Simulation summary

## Sc6Sn2N (111) surface [Fm-3m], film thickness 15.4 Å
DFT-LDA results
work function: 4.0 eV

## Co2Pd3Ni3 [Cm], Cu substitutional on Pd (next to 4 Co, 5 Ni and 3 Pd), on 1 of 9 sublattice sites
N12 results
remark: doubtful: it includes the strain energy of another functional's geometry
substitution energy: 0.0 eV